With HSE, we obtain for TaNb2W4Mo intermetallic in R-3m a bulk modulus of 268 GPa. Calculations on the zirconium titanium oxide ZrTiO4 in I41md (at 9 GPa) with PET-OMAD-S+D3(BJ) (machine-learned potential) yield a volume of 11 Å³ per atom.